Simulation summary

Task: estimate the DFT (r2SCAN) result for La3Rh6Sb2 (space group Im-3m).
Answer: atomic volume 20.2 Å3/atom

Task: estimate the DFT (r2SCAN) result for InAgBa₆ (space group I4/mmm).
Answer: closest Ba–Ag contact distance 3.59 Å, closest Ba–In contact distance 3.59 Å and closest Ba–Ba contact distance 3.93 Å

Q: What does DFT (r2SCAN) give for Zn₅PtHf₆ (space group Immm)?
A: The unscreened plasma energy of the conduction electrons is 2.61 eV, the lowest unscreened intraband plasma energy over electric-field directions is 2.27 eV, the first (lowest) plasmon energy is 15.94 eV, the percentage of solar radiation absorbed by an opaque slab is 43 %, the fraction of daylight transmitted by a 10-nm-thick film is 22 % and the width of the hyperbolic region is 0.00 eV.

Q: What does r2SCAN+U give for NaMnCO₇P (space group P2₁)?
A: The maximum spin moment within an atomic sphere is 2.70 μB and the min E(other magnetic orders) − min E(altermagnetic orders) is -0.8 meV per magnetic atom.

Task: estimate the DFT (r2SCAN) result for Ti2NiPdAu2Al2 (space group P-4m2).
Answer: avg. Im ε_inter for λ from 800 to 2500 nm 27

Task: estimate the DFT (r2SCAN) result for IrTa₆Sb (space group Pm3̄).
Answer: unscreened plasma energy of the conduction electrons 2.39 eV, first (lowest) plasmon energy 21.85 eV, percentage of solar radiation absorbed by an opaque slab 39 %, fraction of daylight transmitted by a 10-nm-thick film 13 % and avg. Im ε_inter for λ from 800 to 2500 nm 42

Q: What does r2SCAN+U give for ordered Sr₀.₇₅Ca₁.₂₅MnFeO₆ (space group Cm)?
A: The closest Fe–O contact distance is 1.86 Å, the closest Mn–O contact distance is 1.88 Å, the closest Ca–O contact distance is 2.36 Å and the closest Sr–O contact distance is 2.47 Å.

Q: What does DFT (r2SCAN) give for SnCuPd₄ (space group C2/m)?
A: The closest Pd–Cu contact distance is 2.69 Å and the closest Pd–Sn contact distance is 2.71 Å.

Task: estimate the r2SCAN+U result for Mn₂PbCaF₈ (space group Cmmm).
Answer: me* along b 0.92 m₀, effective electron mass in the a direction 1.0 m₀ and electron effective mass along c 1.8 m₀

Task: estimate the DFT (r2SCAN) result for SnZnTi₆ (space group Pm3̄).
Answer: D(EF) with spin-orbit interaction 1.06 per eV per atom

Q: What does DFT (r2SCAN) give for Eu6PoO12 (space group R-3)?
A: The theoretical smallest direct gap is 0.17 eV and the theoretical Eg (with SOC) is 0.17 eV.

Task: estimate the r2SCAN+rVV10 result for AuPtBaSb₂ (space group P2₁/m).
Answer: occupation n_5s per Sb atom 1.7, occupied Sb 5s band centre relative to EF -9.59 eV, occupation n_5p per Sb atom 3.8 and occupied Sb 5p band centre relative to EF -3.42 eV

Task: estimate the DFT (r2SCAN) result for Zn₂AgCa₂ (space group C2/c).
Answer: Im ε_inter at ħω = 3 eV 3.5 and Im ε_inter at ħω = 5 eV 3.6

Q: What does DFT (r2SCAN) give for Nb₄HfS₈ (space group P6₃/mmc)?
A: The closest Nb–S contact distance is 2.45 Å and the closest Hf–S contact distance is 2.53 Å.

Q: What does DFT (r2SCAN) give for Pd₆La₅ (space group Cmmm)?
A: The formation enthalpy is -0.84 eV/atom.

Q: What does DFT (r2SCAN) give for Ti₂BaF₁₀ (space group C2/c)?
A: The C11 is 67.5 GPa, the C12 is 41.6 GPa, the C13 is 48.0 GPa, the C22 is 84.4 GPa, the C23 is 40.9 GPa and the C33 is 63.3 GPa.

Q: What does DFT (r2SCAN) give for Ga₂CuY₂ (space group C2/m)?
A: The D(EF) is 0.44 per eV per atom.

Q: What does r2SCAN+rVV10 give for PaBaRb₂S₄ (space group P2/m)?
A: The electron effective mass along a direction 4° from [101] is 2.2 m₀, the me* along b is 3.5 m₀ and the electron effective mass along a direction 2° from [101̄] is 6.4 m₀.

Q: What does hybrid DFT (HSE06) give for Tl₃LiTe₂Se₆ (space group C2/m)?
A: The theoretical energy band gap is 0.37 eV.

Task: estimate the hybrid DFT (HSE06) result for NpFr₂O₂Br₄ (space group P2₁/c).
Answer: theoretical smallest direct gap 2.77 eV

Q: What does DFT (r2SCAN) give for Sr₅Ba (space group P6̄2m)?
A: The atomic volume is 57.9 Å3/atom.

Task: estimate the DFT (r2SCAN) result for Tl₉Cs₅ (space group P6̄2m).
Answer: D(EF) with spin-orbit interaction 0.47 per eV per atom

Task: estimate the DFT (r2SCAN) result for Pd₉ScLa₂ (space group P4/mmm).
Answer: principal EFG component Vzz at the La site -1.10 ×10²¹ V/m², La quadrupolar asymmetry parameter ηQ 0.00, size of the La NMR quadrupolar coupling CQ 5.46 MHz, position of the highest-frequency peak in the lanthanum NQR spectrum 1.17 MHz, principal EFG component Vzz at the Sc site -0.14 ×10²¹ V/m² and Sc quadrupolar asymmetry parameter ηQ 0.00

Q: What does DFT (r2SCAN) give for In₂ScLa₂ (space group C2/m)?
A: The C11 is 60.8 GPa, the C12 is 43.9 GPa, the C13 is 29.9 GPa, the C22 is 77.6 GPa, the C23 is 38.6 GPa and the C33 is 87.4 GPa.

Q: What does DFT (r2SCAN) give for LaSeS (space group P21/c)?
A: The C46 is 1.9 GPa.

Q: What does DFT (r2SCAN) give for FeLa₂N₃ (space group C2/c)?
A: The electron effective mass mn* (density of states) is 0.63 m₀, the effective density of states for electrons at T = 300 K is 1.3e+19 cm^-3, the spacing of the two lowest conduction bands in the spin channel of the CBM is 0.31 eV, the effective mass of a hole (m*h) is 3.2 m₀, the hole DOS effective mass is 4.5 m₀ and the valence-band effective DOS at 300 K is 2.4e+20 cm^-3.

Q: What does DFT (r2SCAN) give for Zr₂K₂O₅ (space group Pnna)?
A: The size of the Zr NMR quadrupolar coupling CQ is 19.6 MHz and the position of the highest-frequency peak in the zirconium NQR spectrum is 5.71 MHz.

Q: What does r2SCAN+U give for PuTl₂KBr₆ (space group P2₁/c)?
A: The closest Pu–Br contact distance is 2.88 Å, the closest K–Br contact distance is 3.23 Å and the closest Tl–Br contact distance is 3.26 Å.

Q: What does DFT (r2SCAN) give for Fe4Co3Ir (space group P4/mmm) (remark: metallic, and in good metals electrons carry most of the heat)?
A: The Pugh's ductility index (B/G) is 1.96, the longitudinal elastic wave velocity (vl) is 5.84 km/s, the transverse sound velocity is 3.22 km/s, the Debye velocity is 3.59 km/s, the Debye temperature TD is 466 K and the κL,min is 1.3 W/m·K.

Q: What does DFT (r2SCAN) give for BiLi₃O₄ (space group P4₂/mnm)?
A: The bulk modulus B0 is 92 GPa.

Q: What does DFT (r2SCAN) give for Ca2CuZn3Ge4 (space group P-4m2)?
A: The plasma energy is 4.72 eV, the RMS Fermi velocity is 8.22 ×10⁵ m/s, the figure of merit ρ0λ is 19.7 ×10⁻¹⁶ Ω m², the minimum plasma frequency is 2.53 eV, the maximum plasma frequency is 5.50 eV and the product of resistivity and electron mean free path along the most favourable axis is 14.9 ×10⁻¹⁶ Ω m².

Q: What does r2SCAN+U give for V₃CrNa₄O₈ (space group C2/m)?
A: The magnetization is 0.070 T.